Computed values

ordered Ta0.5Nb0.5Ru3 (P4/mmm), silver dopant on a ruthenium site (Ag_Ru) (next to 8 Ru and 4 Ta), 1/24 substitution by r2SCAN → substitution energy 0.88 eV
Nb2CN (P-6m2), chlorine dopant on a carbon site (Cl_C), 1/12 substitution by LDA → substitution energy -0.25 eV
2H-AgInO2 (P63/mmc), Sn substituting for In, 1 in 8 by PBE → substitution energy -0.02 eV
PtPdSi2 (P2_1/m), arsenic dopant on a silicon site (As_Si) (site 1 of 2), at a (010) biaxial strain of -3% (ordered structure's axes), site fraction 1/16 by PBEsol → substitution energy 1.03 eV
ordered W0.5Mo0.5SiC2 (P3m1), aluminum dopant on a silicon site (Al_Si) (site 1 of 2), 1/8 substitution by r2SCAN → substitution energy 0.57 eV
TaMoSSe3 (P3m1), bromine dopant on a sulfur site (Br_S), 1/4 substitution by PBE (remark: doubtful: it includes the strain energy of another functional's geometry) → substitution energy 0.86 eV
Zr2N (P4_2/mnm), selenium dopant on a nitrogen site (Se_N), 1/8 substitution by LAK (remark: doubtful: it includes the strain energy of another functional's geometry) → substitution energy 2.98 eV
ordered BaHf0.5Zr0.5O3 (P4/mmm), arsenic dopant on an oxygen site (As_O) (next to 2 Hf), 1/18 substitution by PBEsol → substitution energy 7.75 eV
Sn2SiGe3 (P3m1), indium dopant on a tin site (In_Sn) (next to 3 Ge and 1 Sn), 1/12 substitution by r2SCAN → substitution energy -0.24 eV
ordered Ge0.4375Si0.5625 (Pm), aluminum dopant on a silicon site (Al_Si) (site 5 of 9), 1/18 substitution by PBEsol → substitution energy 0.65 eV
WSeTe (P3m1), Sc substituting for W (site 1 of 4), 1 in 12 by PBE+D3(BJ) → substitution energy -1.27 eV
Y3AlN4 (R-3m), carbon dopant on a nitrogen site (C_N) (next to 6 Y), 1/16 substitution by PBEsol → substitution energy 4.21 eV
ordered Zr0.5Ti0.5Si (Pmc2_1), aluminum dopant on a silicon site (Al_Si) (next to 2 Si, 3 Ti and 4 Zr), 1/16 substitution by PBE (remark: doubtful: it includes the strain energy of another functional's geometry) → substitution energy 0.84 eV
Cd4S3Se (R-3m), As substituting for S (site 2 of 2), 1 in 12 by PBEsol → substitution energy 1.93 eV
Cu2ZnSiSe4 (I-4), Bi substituting for Si, 1 in 4 by r2SCAN (remark: doubtful: it includes the strain energy of another functional's geometry) → substitution energy 1.54 eV
orthorhombic HgO, nitrogen dopant on an oxygen site (N_O), 1/16 substitution by rVV10 → substitution energy 3.62 eV
TiB (Pnma), Sc substituting for Ti, 1 in 16 by r2SCAN+SOC (remark: doubtful: it includes the strain energy of another functional's geometry) → substitution energy 1.14 eV
K2NaAlF6 (Fm-3m), Ca substituting for Na, 1 in 4 by r2SCAN (remark: doubtful) → substitution energy 1.97 eV
Mg2GeSiN4 (P21), S substituting for N (site 4 of 4), 1 in 16 by PBEsol → substitution energy 3.18 eV
Li2O (Fm-3m), lead dopant on a lithium site (Pb_Li), 1/16 substitution by PBE → substitution energy 6.53 eV
Mg4CdZnO6 (P-3m1), aluminum dopant on a zinc site (Al_Zn), 1/4 substitution by PBE+D3(BJ) (remark: doubtful: it includes the strain energy of another functional's geometry) → substitution energy -2.07 eV
CsK3Cl4 (C2/m), Ba substituting for Cs, 1 in 4 by PBE+D3(BJ) (remark: doubtful: it includes the strain energy of another functional's geometry) → substitution energy 0.93 eV
In4PAs3 (Pmm2), S substituting for As (site 1 of 2), 1 in 12 by r2SCAN (remark: doubtful: it includes the strain energy of another functional's geometry) → substitution energy 0.21 eV
ordered Cd0.5Zn0.5O (P3m1), aluminum dopant on a zinc site (Al_Zn) (site 2 of 2), 1/8 substitution by MACE-MPA-0+D3(BJ) (machine-learned potential) → substitution energy -3.35 eV
Bi3SbSe3Te3 (P1), titanium dopant on a bismuth site (Ti_Bi) (site 1 of 3), 1/9 substitution by r2SCAN+D3(BJ) → substitution energy -1.44 eV
WSSe, iodine dopant on a selenium site (I_Se) in a sheet, 1/12 substitution by MACE-MPA-0+D3(BJ) (machine-learned potential) → substitution energy 0.95 eV
ordered Hf0.5Zr0.5Mo2 (F-43m), vanadium dopant on a zirconium site, 1/4 substitution by PET-OMAD-S (machine-learned potential) → substitution energy 1.51 eV
CdTe, silver dopant on a cadmium site (Ag_Cd), 1/16 substitution by PET-OMat-S (machine-learned potential) → substitution energy 0.88 eV
MoW2N3 (R32), C substituting for N, 1 in 12 by r2SCAN → substitution energy -0.41 eV
SnPtS4 (P3m1), bismuth dopant on a platinum site (Bi_Pt), 1/4 substitution by r2SCAN (remark: doubtful: it includes the strain energy of another functional's geometry) → substitution energy 1.42 eV
ZrTiCoSi2 (I-4m2), niobium dopant on a zirconium site (Nb_Zr), 1/5 substitution by MACE-MPA-0 (machine-learned potential) → substitution energy 1.36 eV
CaCuO2 (P4/mmm), Sr substituting for Ca, 1 in 8 by PBEsol → substitution energy 0.36 eV